{"formula": "Al2ZnW", "sg": "I-4m2, No. 119", "xc": "SCAN", "density of states within about 0.2 eV of the Fermi level [states/eV per atom]": 0.104}
{"formula": "GaAu2Mg", "sg": "Fm-3m, No. 225", "case": "fixed MgAu2Al cell", "xc": "TM", "density of states within about 0.2 eV of the Fermi level [states/eV per atom]": 0.267}
{"formula": "PdPt5Mo4", "sg": "P4/mmm, No. 123", "xc": "DFT-r2SCAN", "density of states within about 0.2 eV of the Fermi level [states/eV per atom]": 0.833}
{"formula": "MoTe2", "case": "sheet, in-plane ε_xx = ε_yy = +1.6%", "xc": "AM05", "density of states within about 0.2 eV of the Fermi level [states/eV per atom]": 0.210, "energy relative to the unstrained cell [meV/atom]": 6.782, "mean in-plane stress, positive in tension [N/m]": 1.823}
{"formula": "Ni7Pt", "sg": "P-6m2, No. 187", "case": "biaxially strained by -1.2% in the (0001) plane", "xc": "DFT-HSE06", "remark": "doubtful: the cells may be in different spin or electronic states, so their differences needn't come from the stated change", "density of states within about 0.2 eV of the Fermi level [states/eV per atom]": 0.306, "spin polarisation near the Fermi level [%]": -31.53, "largest spin moment on one atom [μB]": 1.016}
{"formula": "Ti2NiS4", "sg": "C2/m, No. 12", "case": "under 2 GPa", "xc": "optB88-vdW", "density of states within about 0.2 eV of the Fermi level [states/eV per atom]": 0.313}
{"formula": "Ga2Co4VMg", "sg": "P4/mmm, No. 123", "xc": "DFT (LDA)", "density of states within about 0.2 eV of the Fermi level [states/eV per atom]": 1.005, "largest spin moment on one atom [μB]": 0.001}
{"formula": "InPd2Hf", "sg": "P4/mmm, No. 123", "xc": "r²SCAN+SOC", "density of states within about 0.2 eV of the Fermi level [states/eV per atom]": 0.457, "mean Fermi velocity [10⁵ m/s]": 4.539}